DFT (r2SCAN) run on Ti2MoC2Si [P-6m2], neutral Ti interstitial, 48-atom cell finished: maximum host-atom displacement Δr_max = 1.885 Å
DFT (r2SCAN) run on trigonal ordered Mg0.5Zn0.5S0.75Te0.25 [P3m1], neutral zinc self-interstitial, 32-atom cell finished: maximum host-atom displacement Δr_max = 0.290 Å